{"formula": "4H-SiC", "sg": "P63mc", "case": "B on C's site next to Ge on Si's site, 4H polytype, charge +1, spin 1, on the hexagonal site of Si and the quasi-cubic site of C, about C1 symmetry, nucleus: Si with 3 C at 1.87 to 1.89 Å and 1 B at 1.99 Å, 1.99 Å from the atom with the most spin", "xc": "HSE", "remark": "the ground state is unsure; the isotropic part lacks core polarization", "isotropic hyperfine constant a(²⁹Si) [MHz]": 7.79, "anisotropic HF interaction constant b for ²⁹Si (defined by A∥ = a + 2b) [MHz]": -9.16}